Relaxed structures from a DFT study of C on Si's site at the Si core of the basal 90° Shockley partial in SiC (P63mc)

They can include metastable forms and reference structures, such as a clean host or a free molecule. Learned potentials proposed many of the starting structures, and made any amorphous part.

The defect in the dipole's cell (C449Si447), relaxed in r2SCAN:
896
Lattice="19.5527 -20.1928 -1.5565 17.7566 20.1928 1.5522 0 0 12.3107" pbc="T T T"
Si 8.974 -2.387 -0.185
C 8.889 -5.506 -0.063
C 17.571 -17.964 -0.014
Si 19.364 -17.342 -0.009
C 19.452 -15.449 -0.01
Si 15.938 -14.794 -0.009
Si 21.241 -14.823 -0.011
C 15.97 -12.904 -0.01
C 21.283 -12.92 -0.013
Si 14.206 -12.275 -0.01
Si 19.511 -12.287 -0.012
Si 24.853 -12.307 -0.02
C 14.205 -10.402 -0.012
C 19.521 -10.395 -0.011
C 24.866 -10.395 -0.015
Si 12.429 -9.792 -0.013
Si 17.742 -9.765 -0.011
Si 23.085 -9.752 -0.013
Si 28.432 -9.756 -0.016
C 12.411 -7.918 -0.018
C 17.721 -7.872 -0.011
C 23.079 -7.839 -0.011
C 28.441 -7.826 -0.01
Si 8.883 -7.356 -0.034
Si 14.171 -7.283 -0.012
Si 19.49 -7.24 -0.01
Si 24.861 -7.189 -0.01
Si 30.233 -7.201 -0.017
C 14.13 -5.406 -0.009
C 19.438 -5.35 -0.009
C 24.836 -5.273 -0.008
C 30.257 -5.284 -0.022
Si 10.644 -4.889 -0.019
Si 5.407 -4.814 -0.021
Si 15.875 -4.748 -0.008
Si 21.203 -4.705 -0.011
Si 32.075 -4.683 -0.012
Si 26.625 -4.59 0.016
C 10.652 -3.057 -0.009
C 5.488 -2.927 -0.018
C 15.775 -2.857 -0.001
C 21.09 -2.81 -0.014
C 32.152 -2.774 -0.017
Si 13.99 -2.254 0.002
Si 3.787 -2.239 0.011
Si 19.27 -2.198 -0.008
Si 24.655 -2.109 -0.003
Si 30.359 -2.1 -0.036
C 13.787 -0.366 0.026
C 19.065 -0.313 -0.005
C 36.002 -0.302 -0.005
C 26.58 -2.626 0.062
C 4.051 -0.346 0.072
Si 5.929 0.243 0.123
Si 11.992 0.229 0.07
Si 27.219 0.55 0.323
Si 9.406 0.204 1.202
C 8.07 -3.029 1.362
Si 25.118 0.529 1.375
C 8.968 2.096 1.413
C 20.225 -17.979 1.534
Si 22.035 -17.362 1.537
C 22.117 -15.465 1.53
C 16.805 -15.432 1.529
Si 18.583 -14.807 1.528
Si 23.918 -14.85 1.522
C 13.327 -12.882 1.53
C 18.623 -12.911 1.527
C 23.953 -12.937 1.521
Si 16.856 -12.28 1.528
Si 22.178 -12.293 1.525
C 11.549 -10.412 1.528
C 16.86 -10.397 1.527
C 22.191 -10.392 1.526
C 27.539 -10.405 1.522
Si 9.772 -9.813 1.525
Si 15.084 -9.776 1.528
Si 20.409 -9.76 1.528
Si 25.76 -9.75 1.524
C 9.764 -7.947 1.512
C 15.063 -7.893 1.526
C 20.393 -7.86 1.528
C 25.762 -7.826 1.528
Si 11.529 -7.327 1.526
Si 16.825 -7.256 1.528
Si 22.169 -7.222 1.528
Si 27.546 -7.177 1.531
C 6.256 -5.458 1.516
C 11.509 -5.466 1.529
C 16.773 -5.371 1.531
C 22.123 -5.327 1.528
C 27.553 -5.251 1.54
Si 8.029 -4.879 1.457
Si 13.242 -4.788 1.529
Si 18.528 -4.725 1.53
Si 23.897 -4.669 1.529
Si 29.381 -4.647 1.53
C 2.884 -2.871 1.542
C 13.168 -2.897 1.54
C 18.415 -2.832 1.531
C 23.789 -2.773 1.527
C 29.449 -2.752 1.53
Si 6.371 -2.359 1.526
Si 11.396 -2.312 1.525
Si 16.613 -2.217 1.539
Si 21.95 -2.174 1.526
Si 33.106 -2.17 1.526
C 21.723 -0.291 1.517
C 33.334 -0.276 1.492
Si 19.912 0.328 1.533
Si 35.145 0.338 1.521
Si 29.912 0.398 1.526
C 14.386 2.178 1.549
C 19.735 2.219 1.538
C 24.926 2.376 1.547
Si 5.179 2.797 1.545
Si 10.753 2.758 1.515
Si 16.158 2.821 1.544
Si 21.481 2.862 1.535
Si 31.854 2.896 1.548
C 5.247 4.698 1.536
C 10.688 4.661 1.53
C 16.071 4.712 1.541
C 21.403 4.746 1.543
C 31.921 4.781 1.546
Si 7.055 5.309 1.509
Si 12.47 5.317 1.539
Si 17.842 5.354 1.541
C 7.077 7.232 1.527
C 12.444 7.228 1.54
C 17.8 7.25 1.543
C 23.123 7.278 1.547
C 28.428 7.321 1.545
Si 10.655 7.857 1.537
Si 16.014 7.87 1.543
Si 21.345 7.884 1.544
Si 26.653 7.909 1.549
C 10.657 9.776 1.541
C 16.007 9.766 1.544
C 21.33 9.763 1.543
C 26.644 9.771 1.539
Si 14.229 10.404 1.543
Si 19.559 10.395 1.543
Si 24.868 10.379 1.541
C 24.866 12.247 1.535
C 14.25 12.312 1.546
C 19.571 12.286 1.545
Si 16.039 12.931 1.546
Si 21.347 12.897 1.542
C 16.092 14.826 1.549
C 21.388 14.78 1.543
Si 17.889 15.451 1.55
Si 27.661 -2.075 1.606
C 11.156 -0.421 1.592
C 1.337 -0.316 1.553
C 16.397 -0.331 1.556
Si 3.147 0.303 1.569
Si 14.574 0.285 1.581
C 3.349 2.194 1.552
C 30.083 2.291 1.563
Si 26.671 2.99 1.612
C 26.67 4.844 1.578
Si 23.155 5.398 1.55
Si 28.429 5.457 1.552
C 17.999 17.347 1.556
Si 16.25 17.996 1.553
C 28.147 -0.228 1.747
C 6.743 -0.523 1.759
C 8.276 -0.527 2.471
Si 8.807 -2.358 2.905
Si 8.882 -7.343 3.046
C 8.878 -5.482 3.02
Si 10.617 -4.833 3.049
Si 24.694 -2.116 3.041
C 24.448 -0.233 2.991
C 30.812 -0.247 3.015
Si 22.579 0.361 3.041
Si 7.941 2.72 2.972
C 7.954 4.643 3.026
C 17.569 -17.963 3.068
Si 19.362 -17.341 3.071
C 19.45 -15.447 3.068
Si 15.949 -14.781 3.069
Si 21.239 -14.821 3.067
C 15.977 -12.896 3.068
C 21.282 -12.919 3.065
Si 14.209 -12.277 3.07
Si 19.51 -12.287 3.067
Si 24.855 -12.309 3.058
C 14.207 -10.404 3.068
C 19.52 -10.394 3.067
C 24.867 -10.396 3.063
Si 12.432 -9.797 3.066
Si 17.742 -9.766 3.067
Si 23.085 -9.753 3.065
Si 28.431 -9.754 3.063
C 12.418 -7.928 3.06
C 17.721 -7.873 3.067
C 23.077 -7.842 3.067
C 28.439 -7.822 3.072
Si 14.173 -7.284 3.063
Si 19.49 -7.24 3.067
Si 24.859 -7.194 3.067
Si 30.232 -7.2 3.074
C 14.133 -5.407 3.064
C 19.437 -5.351 3.069
C 24.833 -5.284 3.067
C 30.259 -5.284 3.082
Si 5.408 -4.82 3.065
Si 15.875 -4.746 3.069
Si 21.203 -4.706 3.067
Si 32.084 -4.693 3.074
Si 26.623 -4.612 3.075
C 5.493 -2.941 3.073
C 10.574 -2.938 3.056
C 15.772 -2.853 3.076
C 21.087 -2.813 3.065
C 32.176 -2.799 3.079
C 26.576 -2.681 3.08
Si 3.782 -2.248 3.081
Si 13.981 -2.248 3.084
Si 19.27 -2.199 3.07
Si 30.407 -2.109 3.069
C 13.702 -0.366 3.139
C 3.968 -0.35 3.111
C 19.06 -0.315 3.066
C 35.984 -0.3 3.075
Si 5.763 0.24 3.147
Si 0.493 0.322 3.094
Si 17.256 0.311 3.081
Si 32.553 0.363 3.053
C 6.066 2.131 3.068
C 11.664 2.12 3.086
C 17.077 2.204 3.079
C 22.365 2.244 3.078
C 32.708 2.256 3.079
Si 13.456 2.783 3.089
Si 18.833 2.842 3.076
Si 24.084 2.921 3.099
Si 34.481 2.872 3.078
Si 29.278 3 3.098
C 13.379 4.682 3.08
C 18.746 4.729 3.079
C 24.038 4.793 3.1
C 29.302 4.852 3.086
Si 9.759 5.281 3.065
Si 15.159 5.336 3.081
Si 20.506 5.371 3.081
Si 25.788 5.44 3.112
Si 31.071 5.437 3.085
C 9.758 7.211 3.075
C 15.123 7.24 3.081
C 20.466 7.26 3.082
C 25.773 7.306 3.094
Si 7.978 7.866 3.069
Si 13.334 7.862 3.081
Si 18.686 7.877 3.081
Si 23.997 7.899 3.087
Si 29.311 7.917 3.084
C 13.332 9.769 3.083
C 18.673 9.765 3.082
C 23.984 9.766 3.081
Si 11.553 10.423 3.081
Si 16.899 10.4 3.082
Si 22.212 10.388 3.081
C 11.567 12.347 3.084
C 16.918 12.299 3.084
C 22.217 12.268 3.08
Si 18.699 12.918 3.084
Si 23.99 12.866 3.074
Si 13.364 12.955 3.083
C 18.751 14.808 3.087
C 13.407 14.856 3.084
Si 20.537 15.427 3.085
Si 15.217 15.47 3.087
C 15.32 17.369 3.089
Si 18.906 17.98 3.096
Si 11.822 0.22 3.186
C 27.529 2.38 3.16
Si 27.874 0.57 3.455
Si 8.338 0.213 4.293
C 8.056 -3.008 4.496
Si 29.962 0.544 4.476
C 8.795 2.082 4.503
C 20.225 -17.978 4.609
Si 22.033 -17.359 4.612
C 22.117 -15.463 4.604
C 16.802 -15.434 4.608
Si 18.582 -14.809 4.608
Si 23.917 -14.848 4.597
C 13.323 -12.89 4.608
C 18.622 -12.912 4.606
C 23.953 -12.936 4.597
Si 16.856 -12.28 4.608
Si 22.178 -12.293 4.602
C 11.55 -10.414 4.605
C 16.86 -10.397 4.607
C 22.191 -10.392 4.604
C 27.539 -10.406 4.599
Si 9.773 -9.813 4.6
Si 15.084 -9.775 4.606
Si 20.409 -9.759 4.605
Si 25.76 -9.75 4.602
C 9.765 -7.949 4.585
C 15.062 -7.891 4.605
C 20.394 -7.858 4.606
C 25.76 -7.825 4.607
Si 11.528 -7.325 4.59
Si 16.824 -7.256 4.606
Si 22.171 -7.22 4.606
Si 27.542 -7.171 4.613
C 6.256 -5.464 4.598
C 11.507 -5.46 4.582
C 16.773 -5.37 4.608
C 22.128 -5.323 4.606
C 27.532 -5.235 4.627
Si 8.02 -4.87 4.556
Si 13.248 -4.799 4.603
Si 18.528 -4.725 4.608
Si 23.906 -4.664 4.604
Si 29.337 -4.6 4.608
C 2.886 -2.865 4.622
C 13.182 -2.918 4.612
C 18.415 -2.832 4.609
C 23.815 -2.762 4.595
C 29.335 -2.629 4.606
Si 11.415 -2.365 4.626
Si 6.375 -2.3 4.609
Si 16.615 -2.217 4.614
Si 21.957 -2.172 4.598
Si 33.118 -2.172 4.611
C 1.35 -0.316 4.642
C 16.412 -0.331 4.62
C 21.708 -0.292 4.571
C 33.342 -0.279 4.615
Si 14.6 0.287 4.638
Si 19.904 0.327 4.596
Si 35.145 0.339 4.622
Si 25.142 0.387 4.608
C 3.363 2.189 4.635
C 14.401 2.181 4.622
C 19.728 2.219 4.614
C 24.966 2.281 4.636
C 30.142 2.392 4.625
Si 10.684 2.685 4.598
Si 5.199 2.783 4.628
Si 16.166 2.824 4.619
Si 21.471 2.863 4.615
Si 31.891 2.938 4.62
C 10.655 4.621 4.61
C 5.254 4.688 4.616
C 16.075 4.714 4.618
C 21.399 4.748 4.62
C 31.941 4.81 4.621
Si 7.063 5.296 4.588
Si 12.453 5.297 4.616
Si 17.844 5.356 4.618
Si 23.148 5.41 4.628
Si 28.429 5.445 4.636
C 7.08 7.224 4.604
C 12.436 7.218 4.618
C 17.801 7.251 4.62
C 23.119 7.285 4.625
C 28.428 7.313 4.625
Si 10.652 7.858 4.614
Si 16.015 7.871 4.62
Si 21.343 7.887 4.622
Si 26.653 7.906 4.632
C 10.657 9.777 4.618
C 16.007 9.766 4.621
C 21.329 9.764 4.62
C 26.643 9.768 4.619
Si 14.229 10.407 4.621
Si 19.558 10.395 4.621
Si 24.869 10.38 4.618
C 14.249 12.315 4.623
C 19.571 12.286 4.622
C 24.867 12.251 4.613
Si 16.039 12.932 4.623
Si 21.346 12.896 4.621
C 16.091 14.827 4.626
C 21.387 14.778 4.622
Si 17.888 15.452 4.627
C 17.997 17.351 4.633
Si 16.244 17.996 4.63
Si 27.386 -2.062 4.684
C 6.592 -0.403 4.688
Si 3.173 0.298 4.668
Si 26.676 2.967 4.689
C 26.668 4.827 4.657
C 11.026 -0.535 4.836
C 26.919 -0.232 4.837
C 9.483 -0.555 5.512
Si 8.974 -2.387 5.97
C 17.571 -17.965 6.145
Si 19.364 -17.342 6.149
C 19.452 -15.449 6.147
Si 15.938 -14.794 6.146
Si 21.241 -14.823 6.145
C 15.97 -12.904 6.145
C 21.283 -12.92 6.143
Si 14.205 -12.277 6.146
Si 19.511 -12.287 6.144
Si 24.853 -12.308 6.136
C 14.204 -10.403 6.144
C 19.521 -10.395 6.144
C 24.866 -10.396 6.141
Si 12.429 -9.793 6.143
Si 17.742 -9.765 6.145
Si 23.084 -9.753 6.143
Si 28.432 -9.757 6.139
C 12.412 -7.918 6.137
C 17.721 -7.872 6.145
C 23.077 -7.842 6.145
C 28.44 -7.826 6.146
Si 8.883 -7.356 6.121
Si 14.171 -7.283 6.143
Si 19.49 -7.24 6.145
Si 24.859 -7.193 6.146
Si 30.232 -7.199 6.139
C 8.889 -5.506 6.093
C 14.13 -5.406 6.146
C 19.438 -5.35 6.146
C 30.255 -5.28 6.136
Si 10.644 -4.888 6.136
Si 5.407 -4.814 6.135
Si 15.875 -4.748 6.148
Si 21.203 -4.705 6.144
Si 32.075 -4.684 6.145
C 10.652 -3.057 6.146
C 5.488 -2.927 6.137
C 21.09 -2.809 6.14
C 32.152 -2.777 6.141
Si 19.27 -2.197 6.146
Si 30.36 -2.101 6.131
C 19.064 -0.312 6.148
C 24.243 -0.261 6.101
C 30.597 -0.21 6.099
Si 22.499 0.35 6.125
Si 32.472 0.375 6.135
C 11.691 2.122 6.141
Si 7.952 2.723 6.091
C 7.957 4.646 6.126
Si 9.759 5.284 6.144
Si 7.978 7.866 6.146
C 24.831 -5.279 6.151
Si 26.62 -4.604 6.194
C 15.776 -2.857 6.154
Si 13.99 -2.254 6.157
Si 3.787 -2.239 6.167
Si 24.647 -2.113 6.167
C 13.788 -0.366 6.181
C 4.05 -0.346 6.227
C 35.997 -0.302 6.155
Si 11.993 0.229 6.226
Si 0.49 0.323 6.17
Si 17.248 0.311 6.163
C 6.097 2.141 6.184
C 17.073 2.203 6.16
C 22.352 2.244 6.151
C 27.525 2.343 6.239
C 32.694 2.258 6.158
Si 13.468 2.795 6.152
Si 18.831 2.84 6.156
Si 24.074 2.928 6.158
Si 29.272 2.946 6.181
Si 34.477 2.868 6.16
C 13.383 4.689 6.155
C 18.745 4.728 6.158
C 24.033 4.795 6.163
C 29.296 4.818 6.172
Si 15.162 5.339 6.156
Si 20.505 5.37 6.16
Si 25.792 5.419 6.196
Si 31.064 5.425 6.162
C 9.759 7.213 6.152
C 15.125 7.241 6.157
C 20.465 7.26 6.161
C 25.775 7.292 6.176
Si 13.335 7.861 6.155
Si 18.685 7.877 6.16
Si 23.998 7.894 6.166
Si 29.31 7.916 6.162
C 13.333 9.768 6.158
C 18.673 9.764 6.16
C 23.986 9.763 6.158
Si 11.554 10.418 6.159
Si 16.899 10.4 6.16
Si 22.213 10.386 6.159
C 11.572 12.337 6.163
C 16.917 12.299 6.162
C 22.217 12.267 6.158
Si 18.699 12.919 6.162
Si 23.991 12.863 6.153
Si 13.367 12.952 6.164
C 18.751 14.81 6.164
C 13.413 14.852 6.168
Si 20.537 15.43 6.164
Si 15.22 15.468 6.167
C 15.326 17.367 6.171
Si 18.907 17.98 6.175
C 26.568 -2.663 6.264
Si 5.929 0.243 6.278
Si 27.189 0.534 6.597
Si 9.406 0.204 7.357
C 8.07 -3.029 7.518
Si 8.029 -4.879 7.612
Si 25.08 0.525 7.564
C 8.968 2.096 7.568
C 20.226 -17.98 7.69
Si 22.036 -17.362 7.693
C 22.117 -15.465 7.685
C 16.802 -15.433 7.684
Si 18.581 -14.808 7.684
Si 23.918 -14.85 7.678
C 13.323 -12.889 7.685
C 18.622 -12.912 7.683
C 23.953 -12.937 7.677
Si 16.855 -12.282 7.683
Si 22.178 -12.294 7.681
C 11.549 -10.415 7.682
C 16.86 -10.398 7.683
C 22.191 -10.393 7.682
C 27.54 -10.405 7.678
Si 9.773 -9.812 7.68
Si 15.084 -9.777 7.683
Si 20.408 -9.761 7.683
Si 25.76 -9.751 7.68
C 9.765 -7.946 7.667
C 15.063 -7.894 7.681
C 20.392 -7.861 7.684
C 25.762 -7.828 7.684
Si 11.529 -7.327 7.681
Si 16.824 -7.256 7.684
Si 22.168 -7.224 7.684
Si 27.548 -7.182 7.69
C 6.256 -5.458 7.671
C 11.509 -5.465 7.684
C 16.773 -5.371 7.686
C 22.119 -5.329 7.684
C 27.554 -5.262 7.704
Si 13.242 -4.788 7.684
Si 18.528 -4.725 7.685
Si 23.892 -4.673 7.687
Si 29.375 -4.641 7.687
C 2.885 -2.871 7.697
C 13.168 -2.896 7.696
C 18.415 -2.832 7.686
C 23.777 -2.78 7.689
C 29.439 -2.735 7.692
Si 6.371 -2.359 7.682
Si 11.396 -2.312 7.681
Si 16.613 -2.216 7.694
Si 21.942 -2.174 7.685
Si 33.107 -2.171 7.684
C 11.156 -0.421 7.747
C 1.338 -0.316 7.708
C 16.397 -0.331 7.711
C 21.7 -0.292 7.682
C 33.333 -0.277 7.668
Si 3.147 0.303 7.724
Si 14.574 0.285 7.736
Si 19.901 0.328 7.692
Si 35.144 0.338 7.685
Si 29.893 0.414 7.715
C 3.349 2.194 7.707
C 14.385 2.178 7.704
C 19.73 2.22 7.695
C 30.09 2.296 7.717
C 24.914 2.375 7.71
Si 5.179 2.797 7.7
Si 10.753 2.758 7.67
Si 16.158 2.821 7.699
Si 21.475 2.863 7.694
Si 31.857 2.898 7.701
C 5.247 4.699 7.691
C 10.688 4.661 7.686
C 16.07 4.712 7.697
C 21.4 4.747 7.7
C 31.921 4.781 7.7
Si 7.056 5.309 7.664
Si 12.47 5.317 7.694
Si 17.841 5.354 7.697
Si 23.151 5.399 7.708
Si 28.427 5.446 7.708
C 7.077 7.232 7.682
C 12.444 7.228 7.695
C 17.8 7.25 7.698
C 23.12 7.278 7.704
C 28.426 7.312 7.7
Si 10.655 7.857 7.693
Si 16.014 7.87 7.698
Si 21.344 7.884 7.7
Si 26.653 7.908 7.707
C 10.657 9.775 7.697
C 16.007 9.766 7.699
C 21.33 9.763 7.698
C 26.644 9.77 7.695
Si 14.229 10.404 7.699
Si 19.559 10.395 7.699
Si 24.868 10.378 7.696
C 24.866 12.247 7.691
C 14.25 12.311 7.702
C 19.571 12.286 7.7
Si 16.039 12.931 7.702
Si 21.347 12.897 7.697
C 16.092 14.826 7.705
C 21.388 14.779 7.699
Si 17.888 15.451 7.705
C 17.999 17.348 7.711
Si 16.249 17.996 7.709
Si 27.656 -2.042 7.819
Si 26.683 2.924 7.793
C 26.679 4.801 7.753
C 6.743 -0.523 7.914
C 28.135 -0.148 8.117
C 8.276 -0.527 8.626
Si 8.807 -2.358 9.061
Si 7.941 2.72 9.127
C 17.567 -17.964 9.223
Si 19.361 -17.341 9.226
C 19.449 -15.448 9.223
Si 15.942 -14.787 9.223
Si 21.239 -14.822 9.222
C 15.973 -12.901 9.223
C 21.281 -12.919 9.22
Si 14.207 -12.279 9.224
Si 19.51 -12.287 9.222
Si 24.855 -12.31 9.213
C 14.206 -10.406 9.222
C 19.52 -10.395 9.222
C 24.867 -10.397 9.219
Si 12.432 -9.797 9.22
Si 17.741 -9.767 9.222
Si 23.085 -9.754 9.22
Si 28.432 -9.756 9.219
C 12.418 -7.928 9.215
C 17.72 -7.874 9.223
C 23.077 -7.843 9.222
C 28.441 -7.826 9.229
Si 8.883 -7.343 9.201
Si 14.173 -7.284 9.218
Si 19.489 -7.241 9.223
Si 24.859 -7.196 9.222
Si 30.233 -7.2 9.228
C 8.878 -5.482 9.175
C 14.133 -5.407 9.219
C 19.435 -5.352 9.224
C 24.832 -5.286 9.223
C 30.259 -5.282 9.234
Si 5.408 -4.82 9.22
Si 10.617 -4.833 9.204
Si 15.875 -4.746 9.225
Si 21.2 -4.707 9.223
Si 32.083 -4.691 9.229
Si 26.621 -4.614 9.232
C 5.494 -2.941 9.228
C 10.574 -2.937 9.211
C 15.772 -2.853 9.231
C 21.082 -2.816 9.222
C 32.175 -2.795 9.233
C 26.566 -2.685 9.246
Si 3.782 -2.248 9.236
Si 13.981 -2.248 9.24
Si 19.266 -2.199 9.227
Si 24.683 -2.12 9.199
Si 30.406 -2.105 9.226
C 19.052 -0.315 9.225
C 35.99 -0.301 9.233
C 24.419 -0.241 9.151
C 30.776 -0.24 9.194
Si 17.252 0.311 9.239
Si 22.565 0.358 9.202
Si 32.533 0.365 9.223
C 6.066 2.131 9.223
C 11.664 2.12 9.241
C 17.075 2.204 9.236
C 22.361 2.244 9.235
C 32.7 2.255 9.236
Si 13.456 2.783 9.244
Si 18.83 2.842 9.233
Si 34.477 2.87 9.236
Si 29.269 2.982 9.247
C 7.954 4.643 9.181
C 13.379 4.682 9.235
C 18.744 4.729 9.235
C 29.293 4.836 9.241
Si 9.759 5.281 9.22
Si 15.159 5.335 9.237
Si 20.504 5.372 9.237
Si 31.065 5.428 9.238
C 9.758 7.21 9.23
C 15.123 7.239 9.237
C 20.465 7.261 9.238
C 25.773 7.298 9.248
Si 7.978 7.866 9.225
Si 13.334 7.862 9.237
Si 18.685 7.877 9.237
Si 23.997 7.897 9.242
Si 29.309 7.913 9.239
C 13.332 9.769 9.238
C 18.673 9.765 9.237
C 23.985 9.764 9.236
Si 11.553 10.422 9.236
Si 16.899 10.4 9.238
Si 22.213 10.387 9.237
C 11.567 12.347 9.239
C 16.918 12.299 9.24
C 22.217 12.268 9.236
Si 18.699 12.918 9.24
Si 23.99 12.866 9.229
Si 13.365 12.955 9.239
C 18.751 14.808 9.242
C 13.408 14.856 9.24
Si 20.537 15.427 9.24
Si 15.218 15.47 9.243
C 15.32 17.369 9.245
C 13.702 -0.366 9.294
C 3.969 -0.35 9.266
Si 5.763 0.24 9.302
Si 11.822 0.22 9.342
Si 0.496 0.322 9.25
Si 24.078 2.927 9.256
C 24.034 4.796 9.257
Si 25.79 5.428 9.267
Si 18.907 17.98 9.251
C 27.579 2.191 9.351
C 27.94 0.619 9.617
Si 8.338 0.213 10.449
Si 29.831 0.556 10.564
C 9.765 -7.948 10.74
Si 11.528 -7.325 10.745
C 11.507 -5.46 10.737
Si 8.02 -4.87 10.712
C 8.056 -3.008 10.651
C 23.809 -2.766 10.75
C 21.704 -0.295 10.73
Si 25.194 0.402 10.709
C 8.795 2.082 10.658
Si 7.063 5.296 10.743
C 20.225 -17.978 10.763
Si 22.033 -17.359 10.767
C 22.117 -15.463 10.759
C 16.799 -15.435 10.762
Si 18.58 -14.81 10.763
Si 23.917 -14.848 10.752
C 13.324 -12.89 10.764
C 18.621 -12.913 10.761
C 23.953 -12.936 10.752
Si 16.855 -12.282 10.762
Si 22.178 -12.293 10.758
C 11.55 -10.413 10.759
C 16.859 -10.398 10.762
C 22.191 -10.392 10.76
C 27.539 -10.406 10.755
Si 9.773 -9.812 10.755
Si 15.084 -9.775 10.76
Si 20.409 -9.76 10.761
Si 25.76 -9.75 10.758
C 15.062 -7.891 10.759
C 20.393 -7.859 10.761
C 25.761 -7.826 10.762
Si 16.824 -7.256 10.761
Si 22.17 -7.221 10.761
Si 27.543 -7.173 10.768
C 6.257 -5.464 10.753
C 16.772 -5.371 10.763
C 22.126 -5.324 10.761
C 27.535 -5.238 10.777
Si 13.248 -4.799 10.758
Si 18.527 -4.726 10.764
Si 23.903 -4.666 10.759
Si 29.338 -4.601 10.76
C 2.887 -2.865 10.777
C 13.182 -2.918 10.767
C 18.414 -2.833 10.766
C 29.342 -2.636 10.751
Si 11.415 -2.365 10.781
Si 6.375 -2.3 10.764
Si 16.614 -2.217 10.771
Si 21.953 -2.174 10.754
Si 33.119 -2.171 10.765
Si 27.42 -2.009 10.792
C 6.592 -0.403 10.844
C 1.353 -0.317 10.797
C 16.41 -0.331 10.778
C 33.345 -0.28 10.765
C 27.075 -0.117 10.781
Si 3.175 0.298 10.823
Si 14.599 0.287 10.795
Si 19.901 0.327 10.754
Si 35.147 0.338 10.775
C 3.364 2.189 10.791
C 14.401 2.18 10.778
C 19.727 2.219 10.77
C 24.975 2.287 10.78
C 30.111 2.372 10.774
Si 10.684 2.685 10.754
Si 5.2 2.783 10.784
Si 16.165 2.824 10.775
Si 21.47 2.863 10.771
Si 26.699 2.932 10.828
Si 31.871 2.923 10.773
C 10.655 4.621 10.765
C 5.255 4.688 10.771
C 16.075 4.714 10.774
C 21.398 4.748 10.776
C 26.678 4.803 10.796
C 31.93 4.798 10.776
Si 12.453 5.297 10.771
Si 17.843 5.356 10.774
Si 23.145 5.411 10.782
Si 28.43 5.44 10.788
C 7.08 7.224 10.759
C 12.436 7.217 10.773
C 17.801 7.251 10.776
C 23.117 7.286 10.78
C 28.428 7.309 10.78
Si 10.653 7.857 10.77
Si 16.015 7.871 10.775
Si 21.342 7.887 10.777
Si 26.654 7.908 10.782
C 10.657 9.776 10.774
C 16.007 9.767 10.776
C 21.328 9.765 10.776
C 26.644 9.769 10.772
Si 14.229 10.407 10.776
Si 19.558 10.395 10.776
Si 24.87 10.38 10.773
C 14.249 12.315 10.778
C 19.571 12.286 10.778
C 24.867 12.251 10.768
Si 16.039 12.932 10.779
Si 21.346 12.896 10.776
C 16.092 14.827 10.781
C 21.387 14.778 10.777
Si 17.889 15.452 10.782
C 17.998 17.351 10.788
Si 16.246 17.996 10.786
C 11.026 -0.535 10.991
C 9.483 -0.555 11.668
C 24.286 -0.258 12.219
C 30.565 -0.203 12.199
Si 7.952 2.723 12.246
Si 0.492 0.323 12.324
Si 17.248 0.311 12.32
Si 22.524 0.349 12.265
Si 32.457 0.377 12.266
C 6.097 2.141 12.339
C 11.69 2.122 12.297
C 17.073 2.203 12.316
C 22.36 2.243 12.301
C 32.684 2.257 12.31
Si 13.468 2.795 12.308
Si 18.832 2.84 12.312
Si 24.081 2.927 12.304
Si 34.471 2.867 12.313
Si 29.27 2.953 12.338
C 7.957 4.646 12.281
C 13.383 4.689 12.31
C 18.745 4.728 12.314
C 24.036 4.796 12.313
C 29.298 4.822 12.328
Si 9.759 5.284 12.3
Si 15.162 5.339 12.311
Si 20.505 5.37 12.315
Si 25.793 5.425 12.332
Si 31.064 5.426 12.319
C 9.759 7.213 12.307
C 15.125 7.241 12.313
C 20.465 7.26 12.316
C 25.775 7.297 12.32
Si 7.978 7.866 12.302
Si 13.335 7.861 12.311
Si 18.685 7.877 12.315
Si 23.998 7.896 12.318
Si 29.311 7.917 12.316
C 13.333 9.767 12.313
C 18.673 9.765 12.315
C 23.986 9.764 12.313
Si 11.555 10.418 12.313
Si 16.899 10.4 12.316
Si 22.213 10.386 12.314
C 11.572 12.337 12.317
C 16.917 12.299 12.317
C 22.217 12.267 12.313
Si 18.699 12.919 12.317
Si 23.991 12.863 12.308
Si 13.367 12.953 12.319
C 18.751 14.809 12.32
C 13.413 14.853 12.322
Si 20.537 15.429 12.319
Si 15.22 15.469 12.322
C 15.327 17.367 12.326
Si 18.909 17.98 12.331
C 27.526 2.369 12.399
